Simulation summary

r2SCAN predicts that the indium aluminum nitride In2AlN3 (P3m1, no. 156) has a lowest zone-centre optic mode frequency (negative when imaginary) of 49.89 cm^-1.
PET-OMAD-S (machine-learned potential) gives the rhodium iridium oxide RhIrO4 (Cmmm, no. 65) a lowest zone-centre optic mode frequency (negative when imaginary) of 135.8 cm^-1.
r2SCAN predicts that CdZnSe2 (P3m1) (at 4 GPa) has a lowest zone-centre optic mode frequency (negative when imaginary) of 34.53 cm^-1.
PBEsol predicts that thortveitite-type In2Ge2O7 (C2/m, no. 12) (+2% [010] uniaxial strain) has a lowest zone-centre optic mode frequency (negative when imaginary) of -58.52 cm^-1, an average ε_∞ of 3.948 and an isotropically averaged refractive index n(λ → ∞) of 1.987.
vdW-DF-C09 predicts that a freestanding sheet of HfSSe has a lowest zone-centre optic mode frequency (negative when imaginary) of 107.6 cm^-1.
r2SCAN predicts that the Cu-Sn compound Cu3Sn (P6_3/mmc, no. 194) (+3% [1-100] uniaxial strain) has a lowest zone-centre optic mode frequency (negative when imaginary) of 82.36 cm^-1.
GFN1-xTB (tight binding) predicts that the indium arsenide InAs ((001) plane strained biaxially by -1%) has a lowest zone-centre optic mode frequency (negative when imaginary) of 230.0 cm^-1.
PET-MAD-S 1.6 (machine-learned potential) gives ordered Ge0.2Si0.8C (P3m1, no. 156) a lowest zone-centre optic mode frequency (negative when imaginary) of 133.7 cm^-1.
GFN1-xTB (tight binding) gives SiGe (Imm2) (-2% biaxial strain in the (001) plane) a lowest zone-centre optic mode frequency (negative when imaginary) of 49.88 cm^-1.
PBE predicts that NiAs-type MoN (P63/mmc) has a lowest zone-centre optic mode frequency (negative when imaginary) of 127.3 cm^-1.
Stillinger-Weber (force field) gives ordered Cd0.75Zn0.25S (P-43m, no. 215) ((001) plane strained biaxially by +1%, remaining dimensions unchanged) a lowest zone-centre optic mode frequency (negative when imaginary) of 128.7 cm^-1.
EAM (force field) predicts that TaW2 (Fmmm) (+2.4% biaxial strain in the (001) plane) has a lowest zone-centre optic mode frequency (negative when imaginary) of 88.35 cm^-1.
PBE predicts that wurtzite LiCl has a lowest zone-centre optic mode frequency (negative when imaginary) of 73.57 cm^-1.
PET-OMat-S (machine-learned potential) predicts that NiSnTa2O8 (C2/m) has a lowest zone-centre optic mode frequency (negative when imaginary) of 97.78 cm^-1.
PBE gives α-GeTe ((11-20) plane strained biaxially by -1.5%, remaining dimensions unchanged) a lowest zone-centre optic mode frequency (negative when imaginary) of 90.42 cm^-1.
GFN1-xTB (tight binding) gives ordered Sn0.125Si0.875 (P-43m, no. 215) (+1.5% [110] uniaxial strain) a lowest zone-centre optic mode frequency (negative when imaginary) of 70.10 cm^-1.
PET-OMat-S (machine-learned potential) predicts that the iridium nickel germanide IrNiGe2 (Pmc2_1, no. 26) has a lowest zone-centre optic mode frequency (negative when imaginary) of 86.84 cm^-1.
GFN1-xTB (tight binding) predicts that Ga4AlPAs4 (R3m, no. 160) has a lowest zone-centre optic mode frequency (negative when imaginary) of 36.71 cm^-1.
PBE predicts that cubic Ag2O (shear strain of +3.6% between the [001] and [110] directions) has a lowest zone-centre optic mode frequency (negative when imaginary) of 44.19 cm^-1.
PBEsol gives orthorhombic tridymite (SiO2) (C222_1, no. 20) ((001) plane strained biaxially by +0.75%) a lowest zone-centre optic mode frequency (negative when imaginary) of 45.99 cm^-1, an average ε_∞ of 2.199 and an isotropically averaged refractive index n(λ → ∞) of 1.483. As measured, unstrained SiO2 (amorphous) has an electronic permittivity of 2.13 (293 K, square of refractive index). As measured, unstrained SiO2 (quartz) has a refractive index of 1.544 (at 589 nm, uniaxial crystal).
r2SCAN predicts that RuFeTe2Se2 (P2/m, no. 10) (remark: doubtful) has a lowest zone-centre optic mode frequency (negative when imaginary) of 113.5 cm^-1.
Stillinger-Weber (force field) gives Cd3Zn3SSe5 (P3m1, no. 156) a lowest zone-centre optic mode frequency (negative when imaginary) of 36.95 cm^-1.
r2SCAN+D3(BJ) predicts that CuAu-ordered AlGaN2 (P-4m2) has a lowest zone-centre optic mode frequency (negative when imaginary) of 264.2 cm^-1.
revPBE predicts that Al3AsSb2 (Imm2, no. 44) has a lowest zone-centre optic mode frequency (negative when imaginary) of 67.90 cm^-1.
PBEsol gives the lithium rhodium arsenide LiRh2As (Fm-3m, no. 225) (P = 12 GPa) a lowest zone-centre optic mode frequency (negative when imaginary) of 201.6 cm^-1.
MACE-MPA-0 (machine-learned potential) gives the cadmium tin oxide CdSnO3 (R32, no. 155) a lowest zone-centre optic mode frequency (negative when imaginary) of 75.04 cm^-1.
PBEsol predicts that the sodium titanium sulfide NaTiS2 (R-3m, no. 166) has a lowest zone-centre optic mode frequency (negative when imaginary) of 151.9 cm^-1.
GFN1-xTB (tight binding) predicts that beta-Sn (I4_1/amd, no. 141) ((001) plane strained biaxially by +2%, remaining dimensions unchanged) has a lowest zone-centre optic mode frequency (negative when imaginary) of -53.83 cm^-1.
MACE-MPA-0 (machine-learned potential) gives ordered Sn0.5Si0.5O2 (Cmmm, no. 65) ((010) plane strained biaxially by -1.2%) a lowest zone-centre optic mode frequency (negative when imaginary) of 122.1 cm^-1.
SevenNet-0 (machine-learned potential) predicts that the titanium aluminum oxide TiAlO3 (R32, no. 155) has a lowest zone-centre optic mode frequency (negative when imaginary) of 160.2 cm^-1.
MACE-MPA-0 (machine-learned potential) predicts that the magnesium zinc sulfide MgZn5S6 (R3, no. 146) has a lowest zone-centre optic mode frequency (negative when imaginary) of 72.29 cm^-1.
RPBE predicts that CaF2-type CoSi2 ((001) plane strained biaxially by -1%) has a lowest zone-centre optic mode frequency (negative when imaginary) of 308.7 cm^-1.